{"formula": "trigonal TiSiC2", "sg": "P3m1, trigonal", "case": "phosphorus-for-carbon substitution (site 6 of 6), sublattice concentration 1/24", "xc": "DFT (LDA)", "remark": "doubtful: it includes the strain energy of another functional's geometry", "substitution energy E_sub [eV]": 0.91}
{"formula": "trigonal CaAgGaSb2", "sg": "P3m1, trigonal", "case": "lutetium-for-calcium substitution, sublattice concentration 1/6", "xc": "PET-OMAD-S (machine-learned potential)", "substitution energy E_sub [eV]": 0.36}
{"formula": "Mo3CrN4", "sg": "P-6m2", "case": "O substituting for N (next to 6 Mo), 1 in 16", "xc": "DFT-PBEsol", "remark": "doubtful: it includes the strain energy of another functional's geometry", "substitution energy E_sub [eV]": -0.40}
{"formula": "SnSSe", "sg": "Cm", "case": "Sb substituting for Se (site 4 of 4), 1 in 8", "xc": "r²SCAN+D3(BJ)", "remark": "doubtful: it includes the strain energy of another functional's geometry", "substitution energy E_sub [eV]": 2.16}
{"formula": "InGaSe2", "sg": "R3m", "case": "Te substituting for Se (next to 3 In), 1 in 14", "xc": "PBEsol+D3", "remark": "doubtful: it includes the strain energy of another functional's geometry", "substitution energy E_sub [eV]": 0.66}
{"formula": "C15 Laves phase BaPd2", "sg": "Fd-3m", "case": "Au substituting for Pd, 1 in 16", "xc": "DFT-PBEsol", "substitution energy E_sub [eV]": 0.00}
{"formula": "C15 NbCr2", "case": "molybdenum-for-chromium substitution, sublattice concentration 1/16", "xc": "DFT-r2SCAN", "substitution energy E_sub [eV]": 0.08}
{"formula": "SiC", "sg": "P3m1", "case": "B substituting for C (site 4 of 5), 1 in 20", "xc": "revPBE", "remark": "doubtful: it includes the strain energy of another functional's geometry", "substitution energy E_sub [eV]": 1.99}
{"formula": "rhombohedral ZnAl6", "sg": "R-3m, rhombohedral", "case": "silicon-for-aluminum substitution (site 1 of 3), sublattice concentration 1/24", "xc": "DFT (LDA)", "remark": "doubtful: it includes the strain energy of another functional's geometry", "substitution energy E_sub [eV]": 0.50}
{"formula": "monoclinic PtPdSi2", "sg": "P21/m, monoclinic", "case": "arsenic-for-silicon substitution (site 1 of 2), -3% biaxial strain in the (010) plane (indexed on the ordered cell), 1 in 16", "xc": "DFT-PBE", "remark": "doubtful: it includes the strain energy of another functional's geometry", "substitution energy E_sub [eV]": 1.01}
{"formula": "trigonal Fe3Co2Ni", "sg": "P-3m1, trigonal", "case": "platinum-for-nickel substitution, sublattice concentration 1/6", "xc": "PW91", "remark": "doubtful: it includes the strain energy of another functional's geometry", "substitution energy E_sub [eV]": -0.17}
{"formula": "trigonal PdTeSe", "sg": "P3m1, trigonal", "case": "sulfur-for-selenium substitution, sublattice concentration 1/9", "xc": "DFT-PBE", "substitution energy E_sub [eV]": 0.17}
{"formula": "tetragonal ordered Mg0.5Zn0.5O", "sg": "P-4m2, tetragonal", "case": "silver-for-magnesium substitution, sublattice concentration 1/8", "xc": "DFT-r2SCAN", "substitution energy E_sub [eV]": 6.59}
{"formula": "TaNbN2", "sg": "P-6m2", "case": "Hf substituting for Ta, 1 in 9", "xc": "r²SCAN+SOC", "remark": "doubtful: it includes the strain energy of another functional's geometry", "substitution energy E_sub [eV]": -0.99}
{"formula": "cubic VZn3", "sg": "Pm-3m, cubic", "case": "gallium-for-zinc substitution, sublattice concentration 1/24", "xc": "DFT (LDA)", "substitution energy E_sub [eV]": -0.59}
{"formula": "rhombohedral ordered Mg0.6Zn0.4O", "sg": "R-3m, rhombohedral", "case": "aluminum-for-zinc substitution, sublattice concentration 1/8", "xc": "DFT-PBEsol", "substitution energy E_sub [eV]": -1.59}
{"formula": "θ-alumina", "case": "zirconium-for-aluminum substitution (4-fold site), sublattice concentration 1/12", "xc": "MACE-MPA-0 (machine-learned potential)", "substitution energy E_sub [eV]": 1.02}
{"formula": "CsCl-type CaHg", "case": "gallium-for-mercury substitution, sublattice concentration 1/16", "xc": "DFT-PBEsol", "substitution energy E_sub [eV]": 0.40}
{"formula": "trigonal TiMoSeTe3", "sg": "P3m1, trigonal", "case": "bromine-for-selenium substitution, sublattice concentration 1/4", "xc": "rev-vdW-DF2", "substitution energy E_sub [eV]": 0.40}
{"formula": "orthorhombic GeCu2O4", "sg": "Fddd, orthorhombic", "case": "indium-for-germanium substitution, sublattice concentration 1/4", "xc": "DFT-PBEsol", "remark": "doubtful", "substitution energy E_sub [eV]": 1.12}
{"formula": "In5PAs4", "sg": "Cm", "case": "Ga substituting for In (site 2 of 5), 1 in 15", "xc": "DFT-PBE", "remark": "doubtful: it includes the strain energy of another functional's geometry", "substitution energy E_sub [eV]": -0.16}
{"formula": "monoclinic ordered Ge0.2Si0.8", "sg": "Cm, monoclinic", "case": "indium-for-germanium substitution (site 2 of 2), sublattice concentration 1/6", "xc": "DFT-PBE", "substitution energy E_sub [eV]": 1.17}
{"formula": "trigonal ordered Al0.25Ga0.75N", "sg": "P3m1, trigonal", "case": "sulfur-for-nitrogen substitution (site 4 of 4), sublattice concentration 1/16", "xc": "DFT-r2SCAN", "substitution energy E_sub [eV]": 2.91}
{"formula": "rhombohedral ordered In0.5GaAl0.5O3", "sg": "R3, rhombohedral", "case": "silicon-for-gallium substitution (site 2 of 2), sublattice concentration 1/8", "xc": "PET-OMat-S (machine-learned potential)", "substitution energy E_sub [eV]": -1.13}